{"compound": "Na2RbH3", "space_group": "Immm", "method": "MACE-MPA-0 (machine-learned potential)", "remark": "without LO-TO splitting", "ω_max(Γ) [1/cm]": 912}
{"compound": "α-V2O5", "space_group": "Pmmn", "system": "(100) surface, 3.5 Å film", "method": "DFT (PBEsol)", "EA [eV]": 5.21, "measured": "V2O5 (Pmmn): electron affinity 6.46 eV"}
{"compound": "V2In2O7", "space_group": "C2/m", "method": "r2SCAN meta-GGA", "bulk modulus B [GPa]": 150}
{"compound": "Cu3Ni(1 1 0)", "space_group": "P4/mmm", "system": "3.5 Å thin film", "method": "mBEEF", "work function φ [eV]": 4.79}
{"compound": "Mo2WNb3", "system": "(010)-cut slab, ~8 Å slab cut parallel to {100} of the tetragonal parent structure, with Re occupying the outermost Mo sites", "method": "HISS", "work function φ [eV]": 3.74}
{"compound": "La3NTeSe(0 1 0)", "space_group": "P2_1/m", "system": "8.4 Å thin film", "method": "r2SCAN+SOC", "remark": "doubtful: it includes the strain energy of another functional's geometry", "specific surface energy [J/m^2]": 0.85}
{"compound": "Ir2SrSi2", "space_group": "I4/mmm", "system": "neutral Ir vacancy (VIr), 25-atom simulation cell, with respect to the elemental phases", "method": "HSE06 hybrid DFT", "remark": "doubtful: it includes the strain energy of another functional's geometry", "formation enthalpy [eV]": 2.80}
{"compound": "Cu2YO4", "space_group": "I4_1/a", "system": "Gd substitutional on Y (GdY), sublattice concentration 1/4", "method": "r2SCAN meta-GGA", "substitution energy [eV]": 0.36}